First-principles data

crystal & space group & functional & result \\
\hline
TaPd6Pt & I4/mmm & r2SCAN meta-GGA & modulus of rigidity 82.2 GPa; Young's modulus 218 GPa; Poisson's ratio ν 0.32; ρ_calc 13.9 g cm⁻³; bulk modulus under hydrostatic loading 206 GPa; universal elastic anisotropy index 0.44 \\
Sr2AuZn & P2_1/m & r2SCAN meta-GGA & single-crystal elastic constant C44 13.9 GPa; single-crystal elastic constant C55 12.1 GPa; single-crystal elastic constant C66 16.9 GPa; single-crystal elastic constant C15 3.8 GPa; single-crystal elastic constant C25 0.3 GPa; single-crystal elastic constant C35 -2.7 GPa \\
Sc2Ni4GaSi3 & P-4m2 & r2SCAN meta-GGA & electric field gradient Vzz at Sc 1.91 ×10²¹ V/m²; (Vxx − Vyy)/Vzz at the Sc site 0.24; Sc quadrupolar coupling constant CQ (absolute value) 10.2 MHz; highest nuclear quadrupole resonance frequency of scandium 2.16 MHz; electric field gradient Vzz at Ga -3.78 ×10²¹ V/m²; (Vxx − Vyy)/Vzz at the Ga site 0.00 \\
Sr4LaSe5 & I4/mmm & r2SCAN+rVV10 & La 5d PDOS per atom integrated over occupied states 2.1; La 4f PDOS per atom integrated over occupied states 0.2; EF-referenced center of mass of the occupied La 4f partial DOS -2.92 eV; Se 4p PDOS per atom integrated over occupied states 5.2; EF-referenced center of mass of the occupied Se 4p partial DOS -3.93 eV \\
CsAgB2Br8 & P-3 & r2SCAN+rVV10 & Cs 5p PDOS per atom integrated over occupied states 6.0; band center ε_5p − E_VBM of occupied Cs states -6.87 eV; Ag 4d PDOS per atom integrated over occupied states 9.9; band center ε_4d − E_VBM of occupied Ag states -2.03 eV; B 2p PDOS per atom integrated over occupied states 2.2; Br 4p PDOS per atom integrated over occupied states 5.2 \\
YAgZn3 & Cmcm & r2SCAN meta-GGA & single-crystal elastic constant C44 40.7 GPa; single-crystal elastic constant C55 3.9 GPa; single-crystal elastic constant C66 10.6 GPa \\
RbAm2F8 & C2/m & r2SCAN meta-GGA & volume 16 Å³/atom \\
PtCu2Zn & I-4m2 & r2SCAN meta-GGA & ħω_p 7.22 eV; square root of the mean-square Fermi velocity 10.2 ×10⁵ m/s; ρ0λ product 9.68 ×10⁻¹⁶ Ω m²; minimum plasma frequency 6.47 eV; maximum plasma energy ħω_p 8.53 eV; best-axis ρλ 7.01 ×10⁻¹⁶ Ω m² \\
Hf4Pd2In5 & P2/m & r2SCAN meta-GGA & mean Hf Bader volume 16.2 Å3; mean Pd Bader volume 20.8 Å3; mean In Bader volume 24.7 Å3 \\
LiAgSe & Pmn2_1 & r2SCAN meta-GGA & electric field gradient Vzz at Se 7.06 ×10²¹ V/m²; (Vxx − Vyy)/Vzz at the Se site 0.97 \\
Ba2Mg6ZnGa & R-3m & r2SCAN meta-GGA & reflectivity (450 nm) 64 %; reflectivity (550 nm) 67 %; reflectivity (633 nm) 66 %; reflectivity (650 nm) 66 % \\
La3ScMg4 & P4/mmm & r2SCAN meta-GGA & reflectivity (450 nm) 57 %; reflectivity (550 nm) 57 %; reflectivity (633 nm) 64 %; reflectivity (650 nm) 64 % \\